DFT results

Q: What does rev-vdW-DF2 give for an ordered monolayer of the carboxylic acid C9H18O2 (R-COOH → RCOO* + ½ H2, R = octyl) on bare Mo(110) (remark: not checked against measurements; a small difference, which magnifies errors; at one density or more, a carboxylate has bent over, and binds through its carbon too)?
A: The ΔE_rxn per additional molecule for a coverage change from 3.58 to 4.09 nm⁻² (exothermic if negative) is -2.4 eV and the ΔE_rxn per additional molecule for a coverage change from 4.09 to 4.77 nm⁻² (exothermic if negative) is -2.8 eV.

Task: estimate the rev-vdW-DF2 result for the reaction Rh(cod)* + O* → Rh(cyclo[CCH2CH2CHCHCH2CH2CH])* + OH* on Rh(211) (cod: 1,5-cyclooctadiene) (remark: this method missed its lab check).
Answer: E_act vs. separately adsorbed reactants 1.23 eV

Q: What does transition-state theory on optB88-vdW//r²SCAN+rVV10 give for the reaction [C7H5O]* + HfCp(NMe2)3 → NMe2* + [C7H5O]Hf(C5H5)(NMe2)2* (HfCp(NMe2)3 = (cyclopentadienyl)tris(dimethylamido)hafnium) at a full inhibitor layer of benzaldehyde (bound by benzaldehyde → C7H5O* + ½ H2; 2.5 per nm²), less one molecule per cell, on clean Ru(0001) (surface cell area 1.57 nm², p = 10 Pa) (remark: not checked against measurements; an unconfirmed saddle; the product can fall back, so it assumes a further step that takes 1 s; with estimated vibrations)?
A: The lg(r_net / s⁻¹) per site, competing pathways excluded, T = 150 °C is -8.3, the lg(r_net / s⁻¹) per site, competing pathways excluded, T = 250 °C is -8.0 and the lg(r_net / s⁻¹) per site, competing pathways excluded, T = 350 °C is -8.5.

Q: What does r²SCAN ΔSCF on r²SCAN+rVV10 geometries give for a Mo atom (in ClMoO2; bonded to 2 O and Cl, and to 2 Si and Ti of the surface) of reacted MoO2Cl2 (split into ClMoO2 (on Si and Ti) and Cl (on Ti)) on clean (001) face of TiSi₂ in the C54 structure (adsorbed at an areal density of 0.64/nm²) (remark: not checked against measurements; the thin slab distorts; the surface is metastable, as it has a lower form; other products may be lower; less sure for a transition metal in a compound)?
A: The vacuum-referenced Mo 3d5/2 binding-energy shift (work function of the adsorbate-free surface added) vs. gas-phase MoO₂Cl₂ (Mo bonded to 2 O and 2 Cl) is -7.24 eV, the Mo 3d5/2 core-level shift in the initial-state approximation, referenced to Mo with 2 O and 2 Cl bonded neighbors in gaseous MoO₂Cl₂, with the pre-adsorption work function added is -3.15 eV and the final-state (screening) part of the Mo 3d5/2 shift (relative to Mo bonded to 2 O and 2 Cl in gaseous MoO2Cl2, after adding the adsorbate-free surface's work function) is -4.09 eV.

Q: What does r²SCAN ΔSCF on r²SCAN+rVV10 geometries give for a C atom (in C4H9S; bonded to 2 H and 2 C; one of 2 alike) of reacted BuSH (split into C4H9S (on Ru) and H (on Ru)) on clean (110) surface of RuAl (adsorbed at an areal density of 1.00/nm²) (remark: not checked against measurements; other products may be lower)?
A: The core-level C 1s binding-energy shift (relative to C bonded to 2 H and 2 C in gaseous BuSH, 1.52 and 1.53 Å from its heavy neighbours, after adding the adsorbate-free surface's work function) is -1.20 eV, the initial-state part of the C 1s shift (relative to C bonded to 2 H and 2 C in gaseous BuSH, 1.52 and 1.53 Å from its heavy neighbours, after adding the adsorbate-free surface's work function) is 0.85 eV and the final-state (screening) part of the C 1s shift (relative to C bonded to 2 H and 2 C in gaseous BuSH, 1.52 and 1.53 Å from its heavy neighbours, after adding the adsorbate-free surface's work function) is -2.05 eV.

Q: What does HSE06 (partly with r²SCAN force constants) + T-matrix and Boltzmann transport give for N substituting for C (NC) in 3C-SiC (defects of charge +1, ignoring scattering from mobile carriers) (remark: the same calculation in r2SCAN missed its lab check on dopants that give free carriers; the defect's scattering is probably a little low; the change in the bonds probably reaches beyond the atoms calculated)?
A: The concentration of defects at which the phonon thermal conductivity at 300 K falls by 10% is 2.9e+20 cm^-3.

Q: What does DFT (r2SCAN) give for a Ga atom (bonded to 4 O; 2.90 Å from the defect) at an O vacancy holding one H (charge -1; as H on metal; the missing O was bonded to 2 In and 1 Ga; nearest metals Ga at 1.8 Å, In at 2.2 Å, In at 2.4 Å, Ga at 3.4 Å and Zn at 3.5 Å) in amorphous In-Ga-Zn-O (In:Ga:Zn = 3:1:2) (remark: not checked against measurements; a learned potential made the glass; it may ionize in a larger cell; metals trap two of the electrons, and in HSE06 such forms are almost never as stable as charge +1; without the cell's charged background, about 0.2 eV higher per unit of positive charge; with the core hole its sign may differ)?
A: The Ga 1s BE shift (initial state only) vs. mean Ga BE of the defect-free film is -0.10 eV and the ΔEB(Ga 1s, initial state) with respect to the same site in the defect-free cell is -0.04 eV.

Task: estimate the PBEsol ΔSCF on r²SCAN+rVV10 geometries result for a surface Hf atom (bonded to 6 O; 0.9 Å below the adsorbate-free surface's top heavy atom) beside reacted MeOH (split into CH3O (on Hf) and H (on O)) on bare m-HfO₂(001) surface (adsorbed at an areal density of 0.95/nm²) (remark: its lab check passed, but had no case like this; the surface is metastable, as it has a lower form; its calibration, in a metal, may not carry over; other products may be lower; less sure for a transition metal in a compound).
Answer: Hf 4f7/2 XPS binding energy referred to the vacuum level of the surface before adsorption and calibrated to a single measured peak 21.88 eV

Q: What does DFT (PBEsol) give for Ti substituting for Al (TiAl) in Al₃Sc [Pm3̄m] (remark: it's magnetic in only some functionals)?
A: The local magnetic moment of the Ti defect atom, positive when parallel to the cell's total moment is 0.56 μ_B.

Q: What does ωB97M-V//r²SCAN+rVV10 give for HNMe2 adsorbed on amorphous Al2O3 with 7.2 F per nm² (associative (non-dissociative) adsorption at 0.90 nm⁻²) (remark: not checked against measurements; one small patch, and a learned potential made the glass; the surface is metastable, as it has a lower form)?
A: The E_ads (negative for stable adsorption) is -2.08 eV.

Q: What does r²SCAN + transition-state theory with a kT/h prefactor give for a 2Si+1Ga-backed N dangling-bond trap near Si₃N₄ on polar-face GaN (1.4 Å into the amorphous Si3N4 from interface 1, the Ga face, (0001), of GaN against Si3N4, total charge 0, reaction: N• + H2 → N-H + H) (remark: one path at one site in one model; not checked against measurements)?
A: The common logarithm of the forward rate coefficient in s⁻¹, with zero-point correction, at 125 °C is 6.9, the common logarithm of the forward rate coefficient in s⁻¹, with zero-point correction, at 400 °C is 9.6, the log10 of the backward rate constant in s⁻¹, including ZPE correction, at 125 °C is 8.9 and the log10 of the backward rate constant in s⁻¹, including ZPE correction, at 400 °C is 10.8.

Q: What does DFT (PBEsol) give for Al-doped monoclinic Hf₀.₅Zr₀.₅O₂ (P21/c) with Al on 6.25% of cation sites and charge-compensating vacancies on 1.56% of O sites (+1% biaxial strain relative to the polar phase's (001) plane, lowest-energy orientation for this phase, one Hf₁₅Zr₁₅Al₂O₆₃ SQS cell) (remark: not checked against measurements)?
A: The εr^S (static, mean) is 18.6, the static permittivity normal to the film at fixed strain, with its long axis in the film's plane and its twofold axis in the film's plane is 21.5, the mean electronic dielectric constant is 5.00, the smallest eigenvalue of the static εr tensor at zero strain change is 15.7, the intermediate principal static dielectric constant at constant strain is 18.5 and the largest eigenvalue of the static dielectric tensor at fixed strain is 21.6.